trigonal HfZrTiN₃ in P-3m1, no. 164, P-3m1-type order, 33% pairs of dissimilar atoms | PET-OMAD-S (machine-learned potential) | S-wave velocity of the polycrystalline material: 3.933 km s⁻¹ | Debye temperature from elastic constants: 588.1 K
cubic K₂BiNbO₆ in Fm-3m, no. 225 | SevenNet-l3i5 (machine-learned potential) | lowest q = 0 optical phonon frequency ν_opt (minus sign if imaginary): 46.90 1/cm